[r2SCAN meta-GGA] Co14NiGe in Amm2: smallest cobalt–cobalt separation d_min = 2.42 angstrom, Co–Ni nearest-neighbor distance = 2.46 angstrom, Ni–Ge nearest-neighbor distance = 2.48 angstrom
[r2SCAN meta-GGA] SrMg3In2 in C2/m: elastic stiffness C44 = 24.4 GPa, elastic stiffness C55 = 22.5 GPa, elastic stiffness C66 = 29.8 GPa, elastic stiffness C15 = -9.1 GPa, elastic stiffness C25 = 3.0 GPa, elastic stiffness C35 = 0.8 GPa
[r2SCAN meta-GGA] CsLa3F10 in Fm-3m: bulk modulus −V(∂P/∂V) = 75.6 GPa
[r2SCAN meta-GGA] Pd8Al in I4/mmm: maximum ρλ over the transport axes = 7.94 ×10⁻¹⁶ Ω m²
[r2SCAN meta-GGA] NbW5Mo2 in I4/mmm: Re(ε) at 633 nm = 0.44, imaginary part of the dielectric function at 633 nm = 28
[r²SCAN+U] MnAuPaO6 in P42nm: computed min. direct gap = 0.22 eV, computed Eg (with SOC) = 0.15 eV
[r2SCAN meta-GGA] CuAgZn in Imm2: CIE L* = 96, a* coordinate in CIELAB color space = -9, color parameter b* = 27, chroma (C*ab) = 28
[r²SCAN+rVV10 shifted to the HSE06 gap] C9H3DyO6 in P4322 (remark: 4f levels left out): direct absorption edge (α = 1 μm⁻¹) = 4.93 eV, computed absorption threshold measured from the band-gap energy = 0.00 eV, direct absorption edge (α = 10 μm⁻¹) = 4.98 eV, linear absorption coefficient (direct transitions, 589 nm) = 0.00 per μm, ideal solar cell efficiency for a 0.5 μm thick absorber with direct absorption only = 0.0 %
[r²SCAN+rVV10] Sr2CaPbS4 in P2/m: energy above hull (E_hull) = 25 meV per atom, atomization energy per atom = 4.70 eV atom⁻¹, volumetric mass density = 4.40 g/cc, SOC-corrected formation energy = -1.982 eV atom⁻¹
[r2SCAN meta-GGA] HfRh2Ir in P4/mmm: interband imaginary permittivity ε″ at 3 eV = 25, interband imaginary permittivity ε″ at 5 eV = 13
[r2SCAN meta-GGA] Hf2ON2 in C2/c: Hf 5d electron count per atom (filled states) = 1.9, normalized first moment of the occupied Hf 5d projected density of states about the VBM = -3.29 eV, O 2p electron count per atom (filled states) = 5.0, normalized first moment of the occupied O 2p projected density of states about the VBM = -3.93 eV, N 2p electron count per atom (filled states) = 4.2, normalized first moment of the occupied N 2p projected density of states about the VBM = -2.08 eV
[r2SCAN meta-GGA] YAu3Ga3 in P21/m: elastic stiffness C44 = 30.7 GPa, elastic stiffness C55 = 38.9 GPa, elastic stiffness C66 = 28.3 GPa, elastic stiffness C15 = -7.3 GPa, elastic stiffness C25 = 5.3 GPa, elastic stiffness C35 = -5.2 GPa
[r²SCAN+rVV10] Cs2MgTe2 in Ibam: mean Bader basin volume V_Bader of Cs = 42.8 Å³, mean Bader basin volume V_Bader of Mg = 7.4 Å³, mean Bader basin volume V_Bader of Te = 61.9 Å³
[r2SCAN meta-GGA] Mg7Al3 in C2/m: maximum ρλ over the transport axes = 12.8 ×10⁻¹⁶ Ω m²
[r2SCAN meta-GGA] ZrPt5Au2 in Fmmm: formation energy from the elements = -0.49 eV atom⁻¹
[r2SCAN meta-GGA] Y4MgCu3 in Pmmm: average Y Bader charge = 1.37 e, average Mg Bader charge = -0.11 e, average Cu Bader charge = -1.79 e